{"compound": "potassium lithium iodide (K2Li3I5)", "space_group": "C2/m", "method": "r2SCAN+rVV10", "nearest neighbours (Li–I) [Å]": 2.72, "nearest neighbours (K–I) [Å]": 3.55}
{"compound": "lead lanthanum sulfide (PbLa2S4)", "space_group": "I-42d", "method": "r2SCAN meta-GGA", "volume [Å³/atom]": 24.5}
{"compound": "Ca2PdScO6", "space_group": "P21/c", "method": "r2SCAN meta-GGA", "field gradient Vzz (Ca) [×10²¹ V/m²]": -2.24, "field gradient's asymmetry (Ca)": 0.11, "quadrupole coupling size (Ca) [MHz]": 2.21, "highest NQR line (Ca) [MHz]": 0.472, "field gradient Vzz (Sc) [×10²¹ V/m²]": -0.73, "field gradient's asymmetry (Sc)": 0.68}
{"compound": "KMnAlF6", "space_group": "Pnma", "method": "r2SCAN+U", "quadrupole coupling size (Mn) [MHz]": 41.1, "highest NQR line (Mn) [MHz]": 11.6, "field gradient Vzz (Al) [×10²¹ V/m²]": 1.49, "field gradient's asymmetry (Al)": 0.05, "quadrupole coupling size (Al) [MHz]": 5.26, "highest NQR line (Al) [MHz]": 1.58}
{"compound": "Sn2AsP", "space_group": "Amm2", "method": "r2SCAN meta-GGA", "colour CIELAB (L*)": 80, "colour CIELAB (a*)": -2, "colour CIELAB (b*)": -7, "colour CIELAB (C*)": 7}
{"compound": "RbAgRe2O8", "space_group": "C2/m", "method": "r2SCAN meta-GGA", "electron effective mass [m_e]": 3.50}
{"compound": "lithium calcium manganese hydride (LiCaMnH8)", "space_group": "I-4", "method": "r2SCAN meta-GGA", "field gradient Vzz (Li) [×10²¹ V/m²]": 0.032, "field gradient's asymmetry (Li)": 0.00, "quadrupole coupling size (Li) [MHz]": 0.031, "highest NQR line (Li) [MHz]": 0.016, "field gradient Vzz (Ca) [×10²¹ V/m²]": 1.29, "field gradient's asymmetry (Ca)": 0.00}
{"compound": "V-Fe compound V7Fe6", "space_group": "R-3m", "method": "r2SCAN meta-GGA", "bulk modulus [GPa]": 182}
{"compound": "MoTa4Se9S", "space_group": "R3m", "method": "r2SCAN+rVV10", "electrons per atom (filled shells, Ta 5d)": 3.9, "electrons per atom (filled shells, Mo 4d)": 5.2, "band centre from the Fermi level (filled shells, Mo 4d) [eV]": -2.86, "electrons per atom (filled shells, Se 4p)": 4.3, "band centre from the Fermi level (filled shells, Se 4p) [eV]": -3.20, "electrons per atom (filled shells, S 3p)": 4.4}
{"compound": "Ti-W-In compound Ti2WIn", "space_group": "P4/mmm", "method": "r2SCAN meta-GGA", "states at the Fermi level [per eV per atom]": 0.60}
{"compound": "K2NaCdCl5", "space_group": "Cmc21", "method": "r2SCAN+rVV10", "mean Bader charge (K) [e]": 0.86, "mean Bader charge (Na) [e]": 0.87, "mean Bader charge (Cd) [e]": 1.22, "mean Bader charge (Cl) [e]": -0.76}
{"compound": "potassium strontium yttrium chloride (KSrYCl6)", "space_group": "P-31c", "method": "r2SCAN+rVV10", "quadrupole coupling size (Cl) [MHz]": 6.42, "highest NQR line (Cl) [MHz]": 3.65}
{"compound": "cesium nickel sulfide (Cs2Ni3S4)", "space_group": "Fmmm", "method": "r2SCAN + spin-orbit coupling", "valence spin splitting [meV]": 0.00, "valence spin splitting coefficient α [eV Å]": 0.00, "conduction spin splitting [meV]": 0.00, "conduction spin splitting coefficient α [eV Å]": 0.00}
{"compound": "MnCsP2Se7", "space_group": "C2", "method": "HSE06 hybrid DFT", "calculated band gap [eV]": 0.00}
{"compound": "Sn2La6NF", "space_group": "Fm-3m", "method": "r2SCAN+rVV10", "mean Bader charge (La) [e]": 1.10, "mean Bader charge (Sn) [e]": -1.92, "mean Bader charge (N) [e]": -1.85, "mean Bader charge (F) [e]": -0.91}
{"compound": "Zr-Cu-Au compound Zr2CuAu", "space_group": "P4mm", "method": "r2SCAN meta-GGA", "mean Bader basin volume (Zr) [Å³]": 17.0, "mean Bader basin volume (Cu) [Å³]": 16.2, "mean Bader basin volume (Au) [Å³]": 23.1}